DFT results

the reaction cyclo[CCCHCHCH]* → cyclo[CCCCHCH]* + H* on Sc/Si-terminated ScSi(010) (axes c < a < b) was studied in rev-vdW-DF2 (remark: the barrier may be too low, as DFT didn't follow the whole path), where its C-H bond length in the transition state (breaking bond) equals 1.66 Å, its abs(ν_imag) at the TS, rigid slab equals 209 cm^-1, its Q_ads^TS (Bader, net) equals -2.80 e and its ZPE correction to the forward barrier equals -0.13 eV.

Within DFT-r2SCAN, a Zn atom (with a share of the trapped electrons; neighbours O at 1.97, 1.98 and 2.09 Å; nearest metal In at 2.58 Å; 1.84 Å from the defect) at an O vacancy (charge 0; the missing O was bonded to 2 In and 2 Zn; nearest metals In at 1.7 Å, Zn at 1.8 Å, In at 2.4 Å, Ga at 3.0 Å and Zn at 3.5 Å) in amorphous InGaZnO4 (remark: such values missed their lab check; a learned potential made the glass; includes a lasting rearrangement of the glass) is found to have a ⁶⁷Zn quadrupole coupling C_Q (eQV_zz/h) of 13.3 MHz and a quadrupole asymmetry parameter η of 0.71.

A C atom (bonded to 3 H and N; one of 2 alike) of intact adsorbed SiH3(NMe2) on Ru(0001) with one hcp-bound O atom per four top-layer Ru atoms (2×2 periodicity) (coverage 0.99 per nm²) was studied in PBEsol ΔSCF on r2SCAN+rVV10 geometries (remark: its lab check passed, but had no case like this; at best metastable, as a reacted form is lower), where its Fermi-referenced C 1s XPS binding energy calibrated to a single measured peak equals 285.26 eV.

Within LC-ωPBE-D3(BJ)/SMD//B3LYP-D4 with no outer waters, the aqueous half-reaction [Ir(OH)2(H2O)4]²⁺ + H⁺ + e⁻ ⇌ [Ir(OH)(H2O)5]²⁺ (remark: the same calculation in ωB97M-V/SMD missed its lab check; the method's mean absolute error on like measurements is 0.44 V) is found to have a standard reduction potential vs. SHE of 1.23 V.

A C atom (bonded to H and 2 C, and to Mo of the surface; one of 2 alike) of intact adsorbed Pt(MeCp)Me3 on clean Mo(110) surface (coverage 0.89 per nm²) was studied in r2SCAN on r2SCAN+rVV10 geometries (remark: partly dissociated, with a bond stretched by over 18%), where its C Bader charge (ground state) equals -0.20 e, its q_Bader(C) with the core hole (hole charge included) equals -1.28 e, its screening electrons gained by the adsorbate with the core hole (Bader count, which overstates charge transfer) equals 0.78 and its difference between the highest and lowest initial-state C 1s shifts of like atoms equals 0.24 eV.

SiH3(NMe2) adsorbed on bare Si(100), with buckled dimers (p(2×2)) (coverage 0.85 per nm², intact) was studied in RPA+rSE@PBEsol//r2SCAN+rVV10 (remark: not checked against measurements; at best metastable, as a reacted form is lower in r2SCAN+rVV10), where its adsorption energy, negative when adsorption is favourable equals -1.75 eV.

Within ωB97M-V/C-PCM//B3LYP-D4, the reaction HF + Si(NH2)2(SiH3)(NHSiH3) → SiH3(NH2) + SiF(NH2)2(SiH3) in aqueous solution (undissociated molecules at 1 mol/L in pure water, no explicit solvent) (remark: checked against only a few measurements) is found to have a reaction Gibbs energy ΔrG at 25 °C of -83.4 kJ mol⁻¹.

The reaction O-H* + HfCl4 → O-HfCl3* + HCl at a full inhibitor layer of bis(dimethylamino)dimethylsilane (bound by SiMe2(NMe2)2 + H* → SiC4H12N* + C2H7N; 2.1 per nm²) on amorphous SiO2 with 4.1 OH per nm² (1.45 nm² cell, gas at 10 Pa) was studied in transition-state theory on rev-vdW-DF2//r2SCAN+rVV10 (remark: not checked against measurements; from a constrained structure, not a true saddle; one patch of a glass that a learned potential made; the slab has a lower form; the top may be a constrained point on the way into the layer; with estimated vibrations), where its log10 of the net turnover frequency in s⁻¹ at 150 °C, neglecting competing reactions equals 2.6, its log10 of the net turnover frequency in s⁻¹ at 250 °C, neglecting competing reactions equals 1.9 and its log10 of the net turnover frequency in s⁻¹ at 350 °C, neglecting competing reactions equals 1.5.

oxygen-doped wurtzite AlN (6.25% of the anion sites) with 2.08% compensating cation vacancies ((0001) film at +1% biaxial strain, Al47N45O3 cell) was studied in r2SCAN+rVV10, where its average volume per cation equals 20.99 Å3, its axial ratio c/a equals 1.573, its mean internal coordinate u equals 0.3854 and its in-plane film stress, averaged over the two in-plane directions (tensile > 0) equals 4.4 GPa.

Within DFT-r2SCAN, bulk Ge (Fd-3m) containing P_Ge defects at a site fraction of 1.85% (8.1×10²⁰ cm⁻³) (periodic array of neutral dopants, at the undoped r2SCAN lattice) (remark: not checked against measurements; rough, as the carriers share unlike valleys) is found to have a calculated change in Eg due only to the lattice strain from the dopants of -0.006 eV.

Oxygen atoms inserted at random interstitial positions in WSi2 (tungsten silicide) [I4/mmm, #139] (5.8 per 100 lattice sites) was studied in r2SCAN on PBEsol geometries, where its g(EF), electronic density of states per atom at the Fermi level equals 0.097 states/(eV atom).

HBr-mediated Ga–O bond scission in the Ga2O3 model cluster Ga(OH)2(H2O)-OGa(OH)2(H2O) in water (3 further explicit waters, etchant at 1 mol/L, its parts already together, a path on which the metal first binds the new group) was studied in ωB97M-V/C-PCM//B3LYP-D4 (remark: this method missed its lab check; includes the metal's uptake of water; the metal may hold too few waters; forms with a further bridge, which can be much lower, were left out), where its Gibbs energy change ΔG for forming the prereaction complex from the separated reactants at 25 °C equals -7.0 kJ mol⁻¹, its ΔG(INT) relative to isolated reactants (bond unbroken, new metal-bound group other than H₂O, T = 25 °C) equals -55.4 kJ mol⁻¹, its free energy of the second transition state (Ga–O bond breaking) relative to the isolated reactants at 25 °C equals -25.9 kJ mol⁻¹ and its G(product complex) − G(separated reactants) at 25 °C equals -46.2 kJ mol⁻¹.

Within r2SCAN+rVV10, Y single atom on pristine 1T-phase SnS2 monolayer, free-standing (remark: not checked against measurements; a lower path may be missing; a trap on the path costs more to leave) is found to have a through-plane migration barrier across the sheet from the landing site of 2.19 eV.

As on O's site in monoclinic HfO2 [P21/c] (on the O site with 3 Hf neighbours at a mean 2.08 Å, net spin 1 μB at charge 0 and 0 μB at charge -1) was studied in DD-r2SCAN (remark: one charge is never the lowest (negative U); the host also self-traps holes; such values missed their lab check), where its full width at half maximum of the emission band at 0 K for hole capture at charge -1 equals 0.49 eV.

a 0°-aligned HfS2-on-ZrS2 heterobilayer shifting laterally from AbC AbC to AbC BcA registry (sites lettered from the bottom, anions in capitals, strained to a common lattice) was studied in DFT (LDA) (remark: not checked against measurements), where its peak interlayer shear stress (out of AbC AbC stacking) equals 602 MPa.

silicon-doped tetragonal-phase ZrO2 (P42/nmc), doping level 18.8% of cation sites (stress-free, one quasi-random Zr26Si6O64 cell) was studied in DFT-r2SCAN (remark: the same calculation in r2SCAN+rVV10 missed its lab check; the monoclinic phase is strongly distorted; a more distorted form of the stress-free monoclinic phase is lower; the tetragonal cell is distorted, and is tetragonal only on average), where its energy referenced to the monoclinic P2_1/c phase equals -62.7 meV per formula unit.